DFT results

formula & space group & functional & computed band gap E$_g$ [eV] \\
\hline
BaSc$_3$Sb & I4/mmm, No. 139 & r²SCAN+rVV10 & 0.00 \\